Calculated properties

## FeIr2Rh (I-4m2), at 6 GPa
DFT-r2SCAN results
net magnetic moment: 0.90 μB/atom